Simulation summary

We ran r2SCAN+rVV10 on tBuNH2 adsorbed on α-quartz SiO2(0001) with 9.7 geminal silanols per nm² (coverage 0.70 per nm², intact) and found that its surface preparation energy (distortion to the adsorption geometry) is 0.65 eV, its deformation energy of the adsorbate is 0.02 eV, its interaction energy of adsorbate and substrate frozen in their adsorbed geometries is -1.51 eV and its non-local dispersion part of the adsorption energy is -0.24 eV.
We ran r2SCAN+rVV10 on W(NtBu)2(NMe2)2 adsorbed on hydroxylated monoclinic HfO2(-111), with 2.3 terminal OH and 2.3 bridging OH per nm² (undissociated, 0.57 molecules/nm²) (remark: at best metastable, as a reacted form is lower in r2SCAN+rVV10) and found that its surface preparation energy (distortion to the adsorption geometry) is 1.26 eV, its deformation energy of the adsorbate is 2.34 eV, its interaction energy of adsorbate and substrate frozen in their adsorbed geometries is -5.66 eV and its non-local dispersion part of the adsorption energy is -1.27 eV.
When MoOCl4 adsorbed on fluorinated α-Al2O3(0001), with 15.3 bridging F per nm² (coverage 0.73 per nm², intact) is calculated with r2SCAN+rVV10, the surface preparation energy (distortion to the adsorption geometry) is 0.00 eV, the deformation energy of the adsorbate is 0.00 eV, the interaction energy of adsorbate and substrate frozen in their adsorbed geometries is -0.46 eV, the non-local dispersion part of the adsorption energy is -0.36 eV, the ΔE_ZPE on adsorption is 0.01 eV and the highest harmonic wavenumber of the adsorbate is 1055 cm-1.
We ran r2SCAN+rVV10 on EtSH adsorbed on Si(100)-(2×1), with one F on each dimer atom (undissociated, 0.85 molecules/nm²) and found that its surface preparation energy (distortion to the adsorption geometry) is 0.10 eV, its deformation energy of the adsorbate is 0.01 eV, its interaction energy of adsorbate and substrate frozen in their adsorbed geometries is -0.57 eV and its non-local dispersion part of the adsorption energy is -0.23 eV.
When Sn(NMe2)4 adsorbed on TiN(111), with a full layer of NH in the places of the next N (undissociated, 1.08 molecules/nm²) is calculated with r2SCAN+rVV10 (remark: an idealized termination), the surface preparation energy (distortion to the adsorption geometry) is 0.04 eV, the deformation energy of the adsorbate is 0.13 eV, the interaction energy of adsorbate and substrate frozen in their adsorbed geometries is -0.99 eV and the non-local dispersion part of the adsorption energy is -0.74 eV.
We ran r2SCAN+rVV10 on XeF2 adsorbate on the (110) face of fluorinated rutile TiO2, 5.2 terminal F/nm² and 5.2 bridging F/nm² (undissociated, 0.87 molecules/nm²) (remark: the surface is metastable, as it has a lower form) and found that its surface preparation energy (distortion to the adsorption geometry) is 0.02 eV, its deformation energy of the adsorbate is 0.00 eV, its interaction energy of adsorbate and substrate frozen in their adsorbed geometries is -0.34 eV, its non-local dispersion part of the adsorption energy is -0.16 eV, its ΔE_ZPE on adsorption is 0.01 eV and its highest harmonic wavenumber of the adsorbate is 546 cm-1.